First-principles data

## amorphous multicomponent oxide with In, Ga and Zn cations in a mole ratio of 3:1:2, O atom (neighbours Ga at 1.87 Å (which has 4 O), In at 2.21 Å (5 O), In at 2.34 Å (5 O), In at 2.52 Å (6 O); 2.53 Å from the defect) at an O vacancy holding one H (charge +1; as H on metal; the missing O was bonded to 2 In, 1 Ga and 1 Zn; nearest metals Zn at 2.0 Å, In at 2.1 Å, Ga at 2.3 Å, In at 2.5 Å and Zn at 3.2 Å)
LAK ΔSCF on r²SCAN geometries results
remark: not checked against measurements; a learned potential made the glass; without the cell's charged background, about 0.2 eV higher per unit of positive charge
core-level O 1s binding-energy shift (relative to its element's mean in the defect-free film): 0.44 eV

## hydroxylated α-Al2O3(0001), with 15.3 bridging OH per nm², O atom (in C3H8AlO2; bonded to H and Al) of the adsorbed product of the step O-AlMe(OiPr)* + H2O → O-Al(OH)(OiPr)* + CH4 (earlier: AlMe2(OiPr) monomer binds at O-H and loses Me as CH4), coverage 0.73 per nm²
HSE06 ΔSCF on r²SCAN+rVV10 geometries results
remark: not checked against measurements; the product may have lower forms
core-level O 1s binding-energy shift (relative to O bonded to 2 H in gaseous H2O): -4.65 eV

## amorphous multicomponent oxide with In, Ga and Zn cations in a mole ratio of 1:1:4, O atom (of a hydroxyl; neighbours Ga at 1.88 Å (which has 4 O), Zn at 2.05 Å (5 O), Zn at 2.24 Å (5 O); H at 1.010 Å; 1.01 Å from the defect) at interstitial H (charge +1; as a hydroxyl; nearest metals Zn at 2.3 Å, Ga at 2.4 Å, Ga at 2.7 Å, Zn at 2.8 Å and Zn at 3.2 Å)
HSE06 ΔSCF on r²SCAN geometries results
remark: a learned potential made the glass; includes a lasting rearrangement of the glass; without the cell's charged background, about 0.2 eV higher per unit of positive charge
core-level O 1s binding-energy shift (relative to its element's mean in the defect-free film): 1.58 eV

## InGaZnO₄ in P2/m, No. 10, In vacancy (V_In), Ga and Zn ordered in rows, charge -3, on the In site with 6 O at 2.15 to 2.21 Å, atom: O with 1 Zn at 1.88 Å and 2 In at 2.06 Å, 2.4 Å from the defect
HSE06 ΔSCF on r²SCAN geometries results
remark: such values missed their lab check
core-level O 1s binding-energy shift (relative to the same site in the perfect crystal): -1.85 eV
core-level O 1s binding-energy shift (relative to the mean over O's sites in the perfect crystal): -2.09 eV

## a-Ga-Zn-O (cation ratio Ga:Zn = 1:5), O atom (neighbours Zn at 1.84 Å (which has 4 O), Zn at 1.89 Å (4 O), Zn at 1.91 Å (3 O); 2.93 Å from the defect) at interstitial H (charge -1; as H on metal; nearest metals Zn at 1.6 Å, Zn at 1.7 Å, Zn at 3.2 Å, Zn at 3.2 Å and Zn at 3.2 Å)
LAK ΔSCF on r²SCAN geometries results
remark: not checked against measurements; a learned potential made the glass; usually not the lowest form at this charge; without the cell's charged background, about 0.2 eV higher per unit of positive charge
core-level O 1s binding-energy shift (relative to its element's mean in the defect-free film): -0.97 eV

## ordered Hf₀.₅Zr₀.₅O₂ in Pc, No. 7, Pt at the Hf position (Pt_Hf), polar orthorhombic phase, Hf and Zr in alternate (001) planes, charge -2, atom: O with 1 Pt at 1.98 Å, 1 Hf at 2.07 Å and 1 Zr at 2.12 Å, 2.0 Å from the defect
HSE06 ΔSCF on r²SCAN geometries results
remark: such values missed their lab check
core-level O 1s binding-energy shift (relative to the same site in the perfect crystal): -0.05 eV
core-level O 1s binding-energy shift (relative to the mean over O's sites in the perfect crystal): -0.29 eV

## SiO2 on Si(001) under 1.5% biaxial compression, O atom (bonded to 2 Si at 1.61 Å with an angle of 134°; 2.7 Å into the amorphous SiO2 from the interface) in a stack
r²SCAN ΔSCF on HSE06 geometries results
remark: atoms' shifts narrowly missed their lab check; one small model of the interface
core-level O 1s binding-energy shift (relative to the mean line inside the amorphous SiO2): -0.06 eV

## amorphous Y2O3 on amorphous SiO2, O atom (bonded to 2 Si at 1.64 Å and 1 Y at 2.52 Å; 1.3 Å into the amorphous SiO2 from the interface) in a stack
PBEsol ΔSCF on HSE06 geometries results
remark: atoms' shifts narrowly missed their lab check; one small model of the interface; includes this model's interface dipole
core-level O 1s binding-energy shift (relative to the mean line inside the amorphous Y2O3): 3.43 eV
initial-state part of the O 1s shift (relative to the mean line inside the amorphous Y2O3): 2.00 eV
final-state (screening) part of the O 1s shift (relative to the mean line inside the amorphous Y2O3): 1.43 eV

## hydroxylated m-HfO₂(1̄11) with terminal and bridging OH coverages of 2.3 and 2.3 nm⁻², O atom (bonded to Mo, and to Hf of the surface) of intact adsorbed MoO2Cl2, θ = 0.76 nm⁻²
PBEsol ΔSCF on r²SCAN+rVV10 geometries results
remark: not checked against measurements
core-level O 1s binding-energy shift (relative to O bonded to Mo in gaseous MoO2Cl2): -2.47 eV

## amorphous multicomponent oxide with In, Ga and Zn cations in a mole ratio of 4:1:1, O atom (of a hydroxyl; neighbours In at 2.16 Å (which has 5 O), In at 2.18 Å (5 O); H at 0.982 Å; 0.98 Å from the defect) at an O vacancy holding two H (charge +2; as one H on metal and a hydroxyl; the missing O was bonded to 3 In and 1 Ga; nearest metals In at 2.2 Å, In at 2.2 Å, In at 2.3 Å, Ga at 2.4 Å and In at 3.1 Å)
LAK ΔSCF on r²SCAN geometries results
remark: a learned potential made the glass; without the cell's charged background, about 0.2 eV higher per unit of positive charge
core-level O 1s binding-energy shift (relative to its element's mean in the defect-free film): 1.40 eV

## amorphous SiO2 on amorphous InGaZnO4, O atom (bonded to 2 Si at 1.63 Å with an angle of 131°; 4.9 Å from the defect's centre; 5.5 Å into the amorphous SiO2 from the interface) at an O vacancy (charge 0; 3.0 Å into the amorphous SiO2 from the interface) in a stack
r²SCAN ΔSCF on HSE06 geometries results
remark: atoms' shifts narrowly missed their lab check; one small model of the interface; includes this model's interface dipole
core-level O 1s binding-energy shift (relative to the mean line inside the amorphous InGaZnO4 without the defect): 1.53 eV

## a-La₂O₃/a-HfO₂ stack, O atom (bonded to 4 La at 2.23 to 2.72 Å; 1.5 Å into the amorphous La2O3 from the interface) in a stack
PBEsol ΔSCF on HSE06 geometries results
remark: atoms' shifts narrowly missed their lab check; one small model of the interface
core-level O 1s binding-energy shift (relative to the mean line inside the amorphous La2O3): 0.07 eV
initial-state part of the O 1s shift (relative to the mean line inside the amorphous La2O3): 0.16 eV
final-state (screening) part of the O 1s shift (relative to the mean line inside the amorphous La2O3): -0.09 eV